DFT results

Q: What does r2SCAN meta-GGA give for monoclinic Ga2GeSiO7 [Cm]?
A: The density is 4.831 g/cm³, the mean distance to the nearest neighbour is 1.710 Å, the lattice constant a is 6.455 Å, the lattice constant b is 8.028 Å, the lattice constant c is 4.931 Å and the β of the conventional cell is 108.7 °.

Q: What does DFT (PBEsol) give for As_Se (site 2 of 3) in trigonal HgZnSSe [P3m1] (substitution level 1/9)?
A: The lattice constant a is 4.030 Å, the lattice constant c is 20.28 Å, the mean distance from the doped site to its 4 nearest neighbours is 2.400 Å and the change in volume per atom is -0.276 %.